crystal & system & theory & remark & energy of the overall reaction per atom removed [eV] \\
\hline
ScF3(100) at its sixfold site & reaction Sc* + 3 F* + 2 CO(g) → Sc vacancy + ScF3(CO)2(g) at a top Sc atom (originally bonded to 6 F), 1.62 nm² cell & HSE06-D3(BJ)//r2SCAN+rVV10 & not checked against measurements; includes a rearrangement of the surface; the vacancy's form may be peculiar to r2SCAN+rVV10 & 4.03 \\